Calculated properties

compound; symmetry; case; theory; result; measured
hexagonal lanthanum tribromide; P63/m; -; DFT-r2SCAN; "unit cell dimension a 8.072 Å; cell length c 4.513 Å"; a = 7.971, c = 4.522 Å
UPdSn; P63/mmc; (10-10) face, thickness t = 12.8 Å; PBEsol+D3(BJ); WF 4.70 eV; -
Nb3N; Pnma; Ti substituting for Nb (14-fold site), 1 in 24; DFT-r2SCAN; "unit cell dimension a 5.523 Å; b-axis lattice constant 7.992 Å; cell length c 5.464 Å; mean dopant–neighbour distance over the 2 closest atoms 2.129 Å; atomic volume change ΔΩ/Ω0 -0.349 %"; -
SrRh2B2N; I4/mmm; K substituting for Sr, site fraction 1/5; DFT-PBEsol; energy of substitution 2.60 eV; -
NbSn2S6; C2/m; atomically thin sheet, number of layers: 1; rVV10; cleaving energy 0.37 J/m^2; -
Pt2S3; R-3m; Cu substituting for Pt (3-fold site), 1 in 12; r2SCAN+rVV10; "unit cell dimension a 3.562 Å; cell length c 48.85 Å; mean dopant–neighbour distance over the 3 closest atoms 2.260 Å; atomic volume change ΔΩ/Ω0 -0.508 %"; -
Ru4Ir4Co; -; (100) film, about 8 Å thick (on the ordered crystal's own axes), with Pt for the outermost Ir; DFT (LDA); net magnetization 0.10 μ_B/atom; -
Co2Al5; R-3m; (11-20) face, thickness t = 6.9 Å; DFT-r2SCAN; "DOS near EF (about ±0.2 eV) 0.511 states/eV per atom; spin polarisation near the Fermi level -23.59 %; maximum local spin moment 1.544 Bohr magnetons"; -
Zr3Fe2Au; P4/mmm; (101) face, thickness t = 8.9 Å; DFT-HSE06; WF 3.64 eV; -
La2CN3Cl; Cmmm; neutral Cl vacancy, 28-atom cell; DFT-PBEsol; "total spin moment per cell 1 Bohr magnetons; maximum local spin moment 0.027 Bohr magnetons"; -
Ti2VSn; -; thin film exposing the (110) face, film thickness ~12 Å, plane indexed on the ordered lattice, Si replacing the outermost Sn atoms; DFT-PBEsol; "DOS near EF (about ±0.2 eV) 1.021 states/eV per atom; spin polarisation near the Fermi level -17.62 %; maximum local spin moment 1.216 Bohr magnetons"; -
Sr2BeP2; Cmc21; -; DFT-PBEsol; DOS near EF (about ±0.4 eV) 0.103 states/eV per atom; -
Mg4IrPtIn2; P-6m2; (11-20) face, thickness t = 9.2 Å; DFT-r2SCAN; specific surface energy 1.06 J/m^2; -
Pb3SSeTe; C2/m; (100) face, thickness t = 13.0 Å; r2SCAN+rVV10; ionization potential 4.58 eV; -
Ra2PdO3; Immm; -; BEEF-vdW; theoretical E_LUMO − E_HOMO 0.000 eV; -
TaW3Mo3N7; Cm; neutral W vacancy (site 1 of 3), supercell size: 42 atoms, reference: pure elements; DFT-PBEsol; formation energy -1.28 eV; -